{"formula": "wolframite-type MnMoO4", "sg": "P2/c", "case": "temperature: 300, mass of: Mn, mass: 96.0", "xc": "Boltzmann equation in PET-OMat, on a structure that the potential relaxed and DFT didn't, with Mn's mass set to 96", "mean width of the phonons, as a share of their frequency, at 300 K by the Boltzmann equation in a learned potential, with one element's mass changed [%]": 2.69, "share of the lattice thermal conductivity that is tunnelling between modes at 300 K by the Boltzmann equation in a learned potential, with one element's mass changed [%]": 8.41, "share of the heat-carrying phonons' scattering that is by four-phonon collisions at 300 K by the Boltzmann equation in a learned potential, with one element's mass changed [%]": 6.1, "free path beyond which half of the heat is carried at 300 K by the Boltzmann equation in a learned potential, with one element's mass changed [nm]": 10.3}
{"formula": "dolomite-type barium titanium borate", "case": "temperature: 300, mass of: Ba, mass: 87.6", "xc": "Boltzmann equation in PET-MAD, on a structure that the potential relaxed and DFT didn't, with Ba's mass set to 87.6", "mean width of the phonons, as a share of their frequency, at 300 K by the Boltzmann equation in a learned potential, with one element's mass changed [%]": 12.74}